{"compound": "Hg₂Cd₂TeSe₃", "space_group": "C2, monoclinic", "system": "temperature: 300", "method": "r2SCAN+rVV10", "κL along the highest-κ direction at 300 K (r2SCAN, BTE) [W m⁻¹ K⁻¹]": 0.47, "isotope-pure κph at T = 300 K, averaged over directions (BTE, r2SCAN) [W m⁻¹ K⁻¹]": 0.46, "fractional four-phonon contribution to the inverse lifetime of heat-carrying phonons at 300 K from Boltzmann transport theory at the r2SCAN level [%]": 38.3, "thermal-conductivity-weighted median phonon mean free path at 300 K from r2SCAN BTE calculations [nm]": 4.7, "lattice thermal conductivity along the a axis at 300 K from the Boltzmann transport equation with r2SCAN [W m⁻¹ K⁻¹]": 0.45, "b-axis lattice thermal conductivity at 300 K from the Boltzmann transport equation with r2SCAN [W m⁻¹ K⁻¹]": 0.47}
{"compound": "MgTlAs", "space_group": "P21/m", "system": "temperature: 300", "method": "r2SCAN meta-GGA", "κL along the highest-κ direction at 300 K (r2SCAN, BTE) [W m⁻¹ K⁻¹]": 1.35, "isotope-pure κph at T = 300 K, averaged over directions (BTE, r2SCAN) [W m⁻¹ K⁻¹]": 1.18, "fractional four-phonon contribution to the inverse lifetime of heat-carrying phonons at 300 K from Boltzmann transport theory at the r2SCAN level [%]": 13.0, "thermal-conductivity-weighted median phonon mean free path at 300 K from r2SCAN BTE calculations [nm]": 8.2, "lattice thermal conductivity along the a axis at 300 K from the Boltzmann transport equation with r2SCAN [W m⁻¹ K⁻¹]": 1.33, "b-axis lattice thermal conductivity at 300 K from the Boltzmann transport equation with r2SCAN [W m⁻¹ K⁻¹]": 1.33}